First-principles data

Ag2CsKS4Zr (P2) (under biaxial strain of +2.4% in the (010) plane, other dimensions fixed) was studied in PBEsol, where its calculated direct band gap equals 2.251 eV.

ZrAuIn (P63mc) was studied in r²SCAN-L, where its density of states N(E) averaged over approximately EF ± 0.2 eV equals 0.306 states/eV per atom.